Calculated properties

DFT (r2SCAN) predicts that triclinic H2NO3Rb3Si (P-1) has a hole self-trapping energy of 0.784 eV and a depth of the self-trapped hole's level of 2.12 eV.
hybrid DFT (HSE06) gives triclinic In8P8S8SnZn7 (P1) a net moment of 0.00 μB per atom.